Computed values

When Ag2B2SSe3 [P1] (P1-ordered, unlike-pair fraction 42%) is calculated with PBEsol, the calculated band gap Eg is 1.6 eV.
We ran HSE06 on Au5Mn2Sb [I4/mmm] and found that its calculated band gap Eg is 0.0 eV.
We ran HSE06 on CaMg2Hf9P3 [P-3m1] and found that its calculated band gap Eg is 0.0 eV.
When C7H4Br2O [P2_1/m] (under biaxial strain of +3% in the (010) plane, other dimensions fixed) is calculated with DD-RSH-CAM, the calculated band gap Eg is 4.3 eV.
When UNCl [P4/nmm] (+3% strain along [001], no Poisson relaxation) is calculated with optB86b-vdW+U+SOC, the calculated band gap Eg is 1.3 eV.
We ran DD-r2SCANH on Cd2SiTe4 [I-42m] (constrained to the Hg2SiTe4 lattice) and found that its calculated band gap Eg is 2.4 eV.
We ran LDA on Mo2PtS6 [P-3m1] (constrained to the Zr2PtS6 lattice) and found that its calculated band gap Eg is 0.0 eV.
We ran MS0 on Nb4Ga2BC [P312] and found that its calculated band gap Eg is 0.0 eV.